DFT results

SSi₂Te₃ (space group C2, #5) by GGA-PBE -> density ρ 4.030 g/cm^3, mean NN distance 2.360 Å, lattice parameter a 11.25 Å, unit-cell parameter b 6.469 Å, c lattice constant 6.200 Å, lattice parameter β (conventional cell) 120.7 degrees
AlGa₂In₃P₆ (100) (space group C2, #5), 18.0 Å thick by GGA-PBE -> IP 5.26 eV
Al₂As₃Ga (space group P3m1, #156) by GGA-PBEsol -> V/N 23.0 Å3/atom
BeFeNiSi (110) (space group F4̄3m, #216), 5.7 Å thick by GGA-PBE (remark: doubtful) -> DOS near EF (about ±0.2 eV) 0.764 states/eV per atom
Sb₂Se₂Te (space group R3̄m, #166), point defect Hᵢ[0], 35-atom supercell, +1% in-plane biaxial strain, (0001)-oriented in the ordered crystal's frame by PBE+D3(BJ) -> largest atomic shift in the host crystal 0.256 Å
C₄Si₃Ti (space group P3m1, #156) by TPSS (remark: doubtful: it includes the strain energy of another functional's geometry) -> formation energy from the elements -0.26 eV per atom
fluorite-type LuH2 (space group Fm-3m), Y substituting for Lu, 1 in 8 by optB88-vdW -> DOS near EF (about ±0.4 eV) 0.203 states/eV per atom
lithium gallium oxide (LiGaO₂) (space group P4/mmm, #123) by GGA-PBEsol -> computed electronic band gap 1.04 eV [measured: LiGaO2 (Pna21): band gap 5.2 eV]
Al₈Cu₃Ru (space group C222, #21) by DFT-LDA -> lattice parameter a 4.869 Å, unit-cell parameter b 8.406 Å, c lattice constant 8.471 Å
FeCoNi (space group C2/m), (100) surface, 18.1 Å film by GGA-PBEsol -> magnetic moment 1.63 μB/atom
Al₃Co₂Ru (space group P3̄m1, #164) by AM05 -> V/N 11.9 Å3/atom
Ag₂CoCu (110) (space group P4mm, #99), 3.8 Å thick by GGA-PBEsol -> DOS near EF (about ±0.2 eV) 0.631 states/eV per atom, degree of spin polarisation around EF -61.61 %, highest spin moment of any atom 1.834 μ_B
hcp Cu (space group P63/mmc), Co substituting for Cu, 1 in 36 by GGA-PBEsol -> lattice parameter a 2.516 Å, c lattice constant 4.136 Å, mean dopant–neighbour distance over the 12 closest atoms 2.509 Å, change in average atomic volume -0.227 %
HfMoN2O2 (space group C2/m) by GGA-PBEsol (remark: doubtful) -> ⟨ε∞⟩ 8.403, direction-averaged n(0) 2.899
L10 AgPd by revTPSS -> DOS near EF (about ±0.4 eV) 0.534 states/eV per atom, polarization-averaged intraband plasma energy 6.949 eV, ab-plane unscreened plasma frequency 7.165 eV, Drude plasma energy ħω_p along the c axis 6.497 eV, product of resistivity and electron mean free path, averaged over directions 9.076 10⁻¹⁶ Ω m², basal-plane ρλ 8.158 10⁻¹⁶ Ω m²
SnPtS4 (space group P3m1) by rev-vdW-DF2 -> lattice parameter a 3.622 Å, c lattice constant 11.14 Å
HfSe₄Zr (112̄0) (space group R3̄m, #166), 9.9 Å thick by rev-vdW-DF2 -> DOS near EF (about ±0.2 eV) 0.157 states/eV per atom
BiBr₂O₂Sb, 2D slab by PBE0@PBE -> IP 7.70 eV
C₇GeSi₈ (space group Pm, #6), point defect Ga_Si (site 1 of 8), 1-in-16 replacement by PET-OMAD-S (machine-learned potential) -> substitutional energy 0.75 eV
Ca₆GeO₂Sn (space group Fm3̄m, #225), point defect Snᵢ[0], relative to the pure elements, supercell of 30 atoms by GGA-PBEsol -> E_form 2.30 eV
InAlO3 (space group R3c) by AM05 -> conduction-band effective mass 0.28 m_e
S₂SeTeZn₄ (010) (space group Cm, #8), 6.1 Å thick by DFT-LDA -> IP 5.80 eV
CoPtSi₂ (space group Pmc2₁, #26) by GGA-PBEsol (remark: without LO-TO splitting) -> highest Γ-point phonon frequency 439 1/cm
zircon-type yttrium orthophosphate (110), 12.2 Å thick by r²SCAN+rVV10 -> surface formation energy 1.24 J m-2